DFT results

formula, symmetry, case, theory, surface energy [J/m²]
orthorhombic B5AsP4 (011), "C2221, no. 20", -, r2SCAN+rVV10, 2.19
tetragonal Sc4ZrN5 (scandium zirconium nitride), "I4/mmm, no. 139", (112)-oriented surface, DFT-PBEsol, 1.80
tetragonal Al2CdGeAs4 (001), "P-42m, no. 111", -, DFT (r2SCAN), 0.76
CaBiZnVO6, P21/m, (012) surface, DFT (r2SCAN), 0.70